formula	space group	system	theory	remark	result
AuNa2 (101)	I4/mcm, #140	4.4 Å film	DFT-PBEsol	-	average DOS within approximately ±0.2 eV of the Fermi level 0.373 states/eV per atom
Hf2TiC3	Immm	(001) surface, 14.3 Å film	DFT-r2SCAN	-	average DOS within approximately ±0.2 eV of the Fermi level 0.235 states/eV per atom
NiTiZrSi3 (010)	Amm2, #38	5.6 Å film	DFT-r2SCAN	-	average DOS within approximately ±0.2 eV of the Fermi level 0.928 states/eV per atom
NiPt2 (0001)	P-3m1, #164	19.4 Å film	DFT-PBEsol	-	average DOS within approximately ±0.2 eV of the Fermi level 1.496 states/eV per atom; electron spin polarization in an energy window around EF -54.54 %; largest atomic spin magnetic moment 0.964 μB
Ti2SiGe3 (001)	P2/c, #13	6.5 Å film	DFT-PBEsol	-	average DOS within approximately ±0.2 eV of the Fermi level 0.822 states/eV per atom
CuAl2 (100)	C2/m, #12	4.0 Å film	DFT (LDA)	-	average DOS within approximately ±0.2 eV of the Fermi level 0.441 states/eV per atom
Ru3Pt	Imm2	(100) surface, 4.1 Å film	DFT-PBEsol	doubtful	average DOS within approximately ±0.2 eV of the Fermi level 1.528 states/eV per atom
hcp Ti (0001)	-	6.9 Å film	DFT-PBE	-	average DOS within approximately ±0.2 eV of the Fermi level 2.063 states/eV per atom
WGeSi (110)	P4/mmm, #123	9.2 Å film	WC	doubtful	average DOS within approximately ±0.2 eV of the Fermi level 0.514 states/eV per atom
orthorhombic TiLaO3 (001)	-	11.0 Å film	DFT-PBEsol	-	average DOS within approximately ±0.2 eV of the Fermi level 0.408 states/eV per atom
rhombohedral Ni3C (10-10)	-	6.5 Å film	DFT-PBEsol	doubtful	average DOS within approximately ±0.2 eV of the Fermi level 0.595 states/eV per atom
PtIr	R-3m	-	DFT-PBEsol	-	average DOS within approximately ±0.2 eV of the Fermi level 1.345 states/eV per atom; average vF 4.862 10⁵ m/s
NbTaC (11-20)	P3m1, #156	4.7 Å film	DFT-PBEsol	-	average DOS within approximately ±0.2 eV of the Fermi level 0.821 states/eV per atom
TiZrSi4 (010)	Amm2, #38	3.6 Å film	DFT (LDA)	-	average DOS within approximately ±0.2 eV of the Fermi level 1.021 states/eV per atom
CuTe (110)	Fm-3m, #225	9.5 Å film	DFT-PBEsol	-	average DOS within approximately ±0.2 eV of the Fermi level 0.469 states/eV per atom
Fe3Co	-	(010) film, about 8 Å thick ({110} on the underlying cubic axes), with Mn for the outermost Co	DFT-PBE	-	average DOS within approximately ±0.2 eV of the Fermi level 1.016 states/eV per atom; electron spin polarization in an energy window around EF -16.20 %; largest atomic spin magnetic moment 3.203 μB
TiNbGe2Si2	C2	(100) surface, 4.3 Å film	DFT-PBE	-	average DOS within approximately ±0.2 eV of the Fermi level 0.524 states/eV per atom
Te	-	(100) slab, about 11 Å thick	DFT-PBEsol	doubtful	average DOS within approximately ±0.2 eV of the Fermi level 0.510 states/eV per atom
PdBr2	R-3m, #166	atomically thin sheet, 2 layers	DFT-r2SCAN	-	average DOS within approximately ±0.2 eV of the Fermi level 1.902 states/eV per atom
Ni3Cr	P-6m2, #187	-	DFT-PBEsol	-	average DOS within approximately ±0.2 eV of the Fermi level 1.496 states/eV per atom; average vF 2.242 10⁵ m/s; electron spin polarization in an energy window around EF -13.75 %; largest atomic spin magnetic moment 0.293 μB
RuHf	-	(110) slab, about 11 Å thick	DFT (LDA)	-	average DOS within approximately ±0.2 eV of the Fermi level 0.598 states/eV per atom
CaF2-type NiSi2 (111)	-	12.5 Å film	DFT-PBEsol	-	average DOS within approximately ±0.2 eV of the Fermi level 0.316 states/eV per atom
TiScN2	Pmmn, #59	-	DFT-PBEsol	-	average DOS within approximately ±0.2 eV of the Fermi level 0.305 states/eV per atom
V2N (110)	I41/amd, #141	5.6 Å film	DFT-PBE	-	average DOS within approximately ±0.2 eV of the Fermi level 1.050 states/eV per atom